| Formula | Space group | Case | Theory | Remark | Result |
|---|---|---|---|---|---|
| Ta4CN3 | P-6m2 | As substituting for N (site 1 of 2), 1 in 12 | MS-B86bl | - | density of states within about 0.4 eV of the Fermi energy 0.356 states/eV per atom |
| Ta₂Hf₂C₃N | Pmmm | neutral C_N center, 32-atom simulation cell | r2SCAN | - | density of states within about 0.4 eV of the Fermi energy 0.215 states/eV per atom |
| SnGa₅Sr₃Ba₂ | P6̄m2 | neutral Hᵢ center, 33-atom simulation cell | HSE06 | - | density of states within about 0.4 eV of the Fermi energy 0.254 states/eV per atom |
| MoP₂ | Cmc2₁ | - | N12 | - | density of states within about 0.4 eV of the Fermi energy 0.193 states/eV per atom |
| V2GaC | P63/mmc | Mo substituting for V, 1 in 16 | MVS | - | density of states within about 0.4 eV of the Fermi energy 0.533 states/eV per atom |
| Zn₆AgCu₅Sr₆ | P6̄ | - | WC | - | density of states within about 0.4 eV of the Fermi energy 0.580 states/eV per atom |
| AlAu₄P₁₀ | R3m | neutral V_Au center (4-fold site), 30-atom simulation cell | rMS-RPBEl | - | density of states within about 0.4 eV of the Fermi energy 0.237 states/eV per atom |
| RuV₇ | Im3̄m | neutral Ru_V center (next to 8 V), 32-atom simulation cell | r2SCAN | - | density of states within about 0.4 eV of the Fermi energy 1.150 states/eV per atom |
| RuTaBa₂O₆ | P4/mmm | - | HSE06 | - | density of states within about 0.4 eV of the Fermi energy 0.055 states/eV per atom; spin polarisation near the Fermi level -99.94 %; highest spin magnetic moment among all atomic sites 0.663 μB |
| Ti₃TaC₄ | Pm3̄m | B_C center (next to 2 Ta and 4 Ti), 1 of 16 replaced | HSE06 | - | density of states within about 0.4 eV of the Fermi energy 0.177 states/eV per atom |
| La3TiBi5 | P63/mcm | - | PBEsol | - | density of states within about 0.4 eV of the Fermi energy 0.498 states/eV per atom |
| Ag6SnSb | P4/mmm | Pb substituting for Sn, 1 in 4 | LDA | doubtful | density of states within about 0.4 eV of the Fermi energy 0.276 states/eV per atom |